* Si2CN4 [Aea2], In on C's site: DD-RSH-CAM minimum In–N interatomic distance in charge state 0 1.85 Å, displacement of In from the lattice site in charge state 0 0.24 Å, minimum In–N interatomic distance in charge state -1 1.86 Å, displacement of In from the lattice site in charge state -1 0.88 Å, minimum In–N interatomic distance in charge state -2 1.98 Å, displacement of In from the lattice site in charge state -2 1.22 Å